Formula & Space group & Case & Theory & Remark & Smallest-magnitude principal value of the ¹¹⁹Sn hyperfine tensor [MHz] & Intermediate-magnitude principal component of the tin-119 hyperfine interaction [MHz] & A(¹¹⁹Sn) principal value (largest in magnitude) [MHz] \\
\hline
rutile SnO2 & P42/mnm & Zn on Sn's site next to a vacancy of O, charge +1, spin 1/2, about Cs symmetry, nucleus: Sn with 6 O at 2.02 to 2.15 Å, 2.15 Å from the atom with the most spin & HSE06 & the isotropic part lacks core polarization & 138 & 140 & 156 \\